DFT-r2SCAN predicts that MgNiAl₂ (space group Cmcm, no. 63) has a formation energy of -0.37 eV per atom.

DFT-r2SCAN gives Cs₆CdIn₆Sn₆ (space group R3̄, no. 148) a formation energy of -0.23 eV per atom.

DFT-r2SCAN gives Sc4HO3 (space group Pm-3m) a formation energy of -2.41 eV per atom.

DFT-HSE06 gives PtSe (space group P42/mbc) a formation energy of -0.48 eV per atom.